Crystal & Space group & Case & Functional & Remark & Result \\
\hline
diamond cubic Si & Fd-3m & Hf migration by the interstitial mechanism, path: the lowest for long-range travel, charge +1 & GGA-PBEsol & a change of spin could lower the barrier & migration energy 2.45 eV \\
4H-SiC & P63mc & Al migration by the interstitial mechanism, path: the lowest for long-range travel within one plane, charge +1 & HSE & not checked against measurements & migration energy 1.29 eV \\
Os$_2$Al$_3$ & I4/mmm, #139 & point defect V$_{\mathrm{Al}}$ & RPBE & the same calculation in r2SCAN missed its lab check on diffusion in compounds; uses lower magnetic states in which it wasn't relaxed & migration barrier in the basal plane 0.87 eV; activation enthalpy of diffusion perpendicular to c, ΔH$_f$ + ΔH$_m$, at stoichiometry and 300 °C 3.04 eV; activation energy for migration along [001] 1.94 eV; c-axis diffusion activation energy Q, E$_f$ + E$_m$, stoichiometric composition at 300 °C 4.12 eV \\
the Ru adatom on hcp Ru(11-20) & - & ideal cut & GGA-PBEsol & the same calculation in r2SCAN missed its lab check; uses lower magnetic states in which it wasn't relaxed; this ideal face wouldn't be stable in equilibrium & hopping barrier along [001] 0.84 eV; E$_{m⊥}$, migration barrier perpendicular to the [001] direction 1.45 eV \\
diffusion of the Si vacancy along the coincidence interface of C54 TiSi2(001) with Ru(0001) & - & matched at 1:3 surface cells, rotated by 29.9°, Ru strained by 2% and 1.4%, with a the shortest axis and c the longest & RPBE & the same calculation in r2SCAN missed its lab check; an idealized interface & migration barrier E$_m$, [110] direction 0.44 eV; E$_m$ in the plane, perpendicular to [110] 0.44 eV; migration barrier along the easiest direction, referenced to bulk 0.03 eV; migration barrier in the easiest direction minus the bulk's, plus the segregation energy -0.48 eV \\
scandium trialuminide & Pm$\bar{3}$m, #221 & vacancy-assisted Ta migration, on the Al sublattice, in a pair with one Al vacancy & r²SCAN & not checked against measurements; sensitive to the numerical settings; activation energies built on it missed their lab check & activation energy for migration in three dimensions 1.55 eV; highest saddle-point energy for solute jumps, relative to the most stable solute–vacancy pair 1.55 eV \\
dimolybdenum carbide & Pbcn, #60 & vacancy-assisted W migration, substituting for Mo, with an Mo vacancy partner, cell setting a < c < b & PBEsol on r²SCAN geometries & not checked against measurements; activation energies built on it missed their lab check & migration barrier within the (010) plane 2.83 eV; upper bound on the barrier to 3D long-range migration, E$_m$ 3.11 eV; highest saddle-point energy for solute jumps, relative to the most stable solute–vacancy pair 2.83 eV \\
hafnium nitride & Fm$\bar{3}$m, #225 & vacancy-assisted Ni migration, on the Hf sublattice, in a pair with one Hf vacancy & r²SCAN & not checked against measurements; activation energies built on it missed their lab check & activation energy for migration in three dimensions 2.87 eV; highest saddle-point energy for solute jumps, relative to the most stable solute–vacancy pair 2.87 eV \\
Ta4N3 & I4/mmm & Ru migration by the vacancy mechanism, an ordered alloy, on Ta's site, paired with a vacancy of Ta & RPBE on r²SCAN geometries & not checked against measurements; activation energies built on it missed their lab check & migration barrier within the (001) plane 3.70 eV; upper bound on the barrier to 3D long-range migration, E$_m$ 3.95 eV; highest saddle-point energy for solute jumps, relative to the most stable solute–vacancy pair 1.58 eV \\
aluminum arsenide & - & H$_{\mathrm{i}}$ migration, path: the lowest for long-range travel, charge +1 & GGA-PBEsol & not checked against measurements & migration energy 0.34 eV; ΔV$_m$ (> 0 if the migration barrier rises under compression) -7.0 Å³; biaxial strain sensitivity of the activation energy for migration, (001) plane, tension positive, signed minimum over orientations 18 meV/%; strain derivative of the migration barrier for biaxial strain in the (001) plane (tensile positive), maximum over orientations 58 meV/%; minimum strain derivative of the migration barrier over orientations, uniaxial stress along [110] (tensile strain positive) 4 meV/%; maximum strain derivative of the migration barrier over orientations, uniaxial stress along [110] (tensile strain positive) 53 meV/% \\
ditantalum nitride & P$\bar{3}$1m, #162 & vacancy-assisted Ti migration, on the Ta sublattice, in a pair with one Ta vacancy & optB86b-vdW on r²SCAN geometries & not checked against measurements; activation energies built on it missed their lab check & migration barrier within the (001) plane 3.42 eV; upper bound on the barrier to 3D long-range migration, E$_m$ 4.01 eV; highest saddle-point energy for solute jumps, relative to the most stable solute–vacancy pair 3.42 eV \\
atomic Zr adsorbed on the Si-terminated surface of (021)-oriented C49 ZrSi$_2$ & - & ideal bulk-truncated surface & GGA-PBEsol & the same calculation in r2SCAN missed its lab check on pure metals' adatoms; a lower form of the defect may exist; another, rearranged cut of this plane is lower; this ideal face wouldn't be stable in equilibrium & hopping barrier along [100] 1.43 eV; sum of formation and migration energies for diffusion along [100], stoichiometric composition at 300 °C 3.30 eV \\
gallium nitride & - & N-vacancy-assisted migration of N-site O, path: the lowest for long-range travel within one plane, charge +2 & HSE & the pair may not be bound; not checked against measurements & migration energy 4.10 eV \\
TiB2 & P6/mmm & Si migration by the vacancy mechanism, on Ti's site, paired with a vacancy of Ti & RPBE on r²SCAN geometries & not checked against measurements; an upper bound; activation energies built on it missed their lab check & migration barrier within the (001) plane 4.57 eV; upper bound on the barrier to 3D long-range migration, E$_m$ 8.53 eV; highest saddle-point energy for solute jumps, relative to the most stable solute–vacancy pair 0.19 eV \\
Al vacancy on the Al-terminated (111) surface of CsCl-type RhAl & - & non-reconstructed surface, lowest-γ termination & RPBE & the same calculation in r2SCAN missed its lab check on pure metals' adatoms; this ideal face wouldn't be stable in equilibrium & migration energy 1.27 eV; sum of formation and migration energies for diffusion, stoichiometric composition at 300 °C 1.72 eV \\
Si_ad on Si-terminated NiSi(101) (MnP type) & - & as-cleaved surface cell kept, top atoms shifted to the lowest minimum found & r²SCAN & this method missed its lab check on pure metals' adatoms; this form of the face wouldn't be stable in equilibrium & hopping barrier along [010] 0.04 eV \\